With DFT-PBEsol, we obtain for tetragonal EuCu₂Si₂ [I4/mmm] (pressure: 16 GPa) a mean atomic volume of 14.2 Å^3/atom. With DFT-PBEsol, we obtain for rhombohedral Fe₂Co₂Pd₃ [R3m] (ε_biax = +1.6% in the (0001) plane) a net magnetization of 1.43 μB/atom. Calculations on tetragonal HgPbSe₂ [P4̄m2] with vdW-DF-cx yield an enthalpy of formation of -0.15 eV atom⁻¹. With DFT-r2SCAN, we obtain for monoclinic Pb₃Ti₂SnO₉ [Cm] (under uniaxial strain of -4.5% in the [001] direction) a direction-averaged hole mass m_h (harmonic mean) of 0.636 m_0, a ΔE vs. the undeformed cell of 20.11 meV per atom and an axial stress under uniaxial loading (tensile positive) of -10.91 GPa. Calculations on cubic UGa₃ [Pm3̄m] with DFT-HSE06 yield a net magnetization of 0.00 μB/atom. With PET-MAD-S 1.6 (machine-learned potential), we obtain for Ca3PdGa3Sn2 [P-62m] an elastic stiffness coefficient c44 of 42.99 GPa, a Poisson's ratio (Voigt–Reuss–Hill average) of 0.265, a polycrystalline P-wave velocity of 4.219 km s⁻¹, a polycrystalline transverse sound velocity of 2.385 km s⁻¹ and a θ_D from elastic constants of 278.5 K. With MACE-MPA-0+D3(BJ) (machine-learned potential), we obtain for triclinic CsRbLi₂SnO₄ [P1̄] a lowest q = 0 optical phonon frequency ν_opt (minus sign if imaginary) of 55.33 cm-1. With PBEsol+D3(BJ), we obtain for monoclinic AgSeO₃ [P2₁/m] (remark: doubtful: it includes the strain energy of another functional's geometry) an enthalpy of formation of -0.44 eV atom⁻¹. With PET-OMAD-S (machine-learned potential), we obtain for gamma-Cu₉In₄ (pressure: 7.5 GPa) a lowest q = 0 optical phonon frequency ν_opt (minus sign if imaginary) of 28.11 cm-1. Calculations on In2Al5P5Sb2 [R3m] (+1.5% uniaxial strain along [11-20]) with PET-OMat-S (machine-learned potential) yield a mean atomic volume of 25.1 Å^3/atom. Calculations on hexagonal GdRhGa [P6̄2m] (in the LaRhGa lattice) with LDA+U+SOC yield a net magnetization of 2.40 μB/atom. Calculations on tetragonal TiW₆Al [P4/mmm] with DFT-PBEsol yield a mean atomic volume of 15.5 Å^3/atom.